Calculations on LaZrCu₂Sb₂ (P3̄m1, No. 164) with BEEF-vdW yield a volume of 22 Å3/atom.
With LAK, we obtain for Ti₂V₂GeSi (P4mm, No. 99) (remark: doubtful: it includes the strain energy of another functional's geometry) a formation energy of -0.6 eV/atom.